{"formula": "chromium boride Cr2B3", "sg": "Cmcm", "xc": "r²SCAN", "ρ [g/cm3]": 5.69, "E_hull (compound itself excluded from the hull) [meV/atom]": 12, "cohesive energy [eV/atom]": 5.48, "N(EF) [per eV per atom]": 0.44, "experiment": "density = 5.6 g/cm³ (theoretical density)"}
{"formula": "Sb1 Sc6 Se3", "sg": "P21/m", "xc": "r²SCAN", "formation energy per atom [eV/atom]": -1.28}
{"formula": "copper mercury beryllium oxide Cu32Hg15BeO64", "sg": "I-4", "xc": "r2SCAN+U", "formation energy per atom [eV/atom]": -0.55}
{"formula": "sodium magnesium vanadium oxide NaMg4V3O12", "sg": "I-42d", "xc": "r2SCAN+U", "net magnetic moment μ [μB/atom]": 0.00}
{"formula": "Cu2HgSnTe4", "sg": "I-42m", "xc": "r2SCAN+rVV10", "ρ [g/cm3]": 6.67, "E_hull (compound itself excluded from the hull) [meV/atom]": 2, "cohesive energy [eV/atom]": 2.95, "experiment": "density = 6.7539 g/cm³ (tetragonal, calculated from lattice parameters, X-ray diffraction)"}
{"formula": "B2 Fe5 Si1", "sg": "I4/mcm", "case": "(001) surface, slab: large", "xc": "learned potential, on a structure that it relaxed and DFT didn't", "machine-learning force field (MLFF) adsorption energy ΔE_ads of O at a geometry relaxed only with the MLFF [eV]": -0.36}
{"formula": "hafnium tin oxide HfSnO4", "sg": "I41/a", "xc": "r2SCAN+rVV10", "net magnetic moment μ [μB/atom]": 0.00}
{"formula": "As2 Co2 O8 Sr1", "sg": "P-1", "case": "neutral O-site vacancy", "xc": "r2SCAN+U", "net magnetic moment of the vacancy supercell relative to the pristine supercell [μB]": 0.00}